MACE-MPA-0 (machine-learned potential) predicts that V₂Nb₂Ge₃ (#166) has a volume of 16.9 Å³/atom.
SevenNet-l3i5 (machine-learned potential) gives ZrIr₂Si₃ (#139) a volume of 16.5 Å³/atom.
r2SCAN+D3(BJ)-ATM predicts that CaMg₅GaSn (#15) has a volume of 23.9 Å³/atom.
r2SCAN+D3(BJ) predicts that beta-InSe (P63/mmc) (-1% biaxial strain in the (0001) plane) has a volume of 29.3 Å³/atom.